First-principles data

adsorbed RuO₄ on bare Ti(0001), molecularly adsorbed at 0.84 per nm² | rev-vdW-DF2 (remark: the program warned about an electronic state; partly dissociated, with a bond stretched by over 18%; at best metastable, as a reacted form is lower in r2SCAN+rVV10) | shortest interfacial O-Ti bond, adsorbate O to substrate Ti: 1.98 Å